Calculated properties

Within PBE0-D3(BJ)//ωB97X-D3(BJ), the gas-phase ligand exchange Rh(EtCp)(chd) + AlH3 → RhH(chd) + AlH2(EtCp) (chd: 1,3-cyclohexadiene) (remark: not checked against measurements) is found to have a transition-state enthalpy at 298 K (relative to the separated reactants, singlet path, step 1 of 2) of 2.7 kJ/mol.

An ordered monolayer of the phosphonic acid C12H27O3P (R-PO(OH)2 → RPO3* + H2, R = dodecyl) on clean silver (111) surface (4.63 × 10¹⁴ molecules/cm², 1 per cell) was studied in BEEF-vdW on rev-vdW-DF2 geometries (remark: not checked against measurements), where its reaction energy per molecule (from the uncoated surface and the gas, negative if favourable) equals 0.11 eV and its work function of the uncoated surface equals 4.65 eV.